First-principles data

[r2SCAN] (100)-oriented InIrO4 surface (P2/c, #13): workfunction = 6.6 eV
[r²SCAN+U] SnVO4 (I41md, #109): OER overpotential = 1.32 V, ΔG_O* − ΔG_OH* = 0.52 eV, Gibbs free energy of OH adsorption = 0.62 eV
[r2SCAN] Fe3Co4Ga (Im-3m, #229): bulk modulus = 204 GPa
[r²SCAN+rVV10] BeIn2Se4 (I-42m, #121): hydrogenic donor binding energy = 23.6 meV, donor Bohr radius = 30.0 angstrom, effective static dielectric constant seen by a point charge = 10.2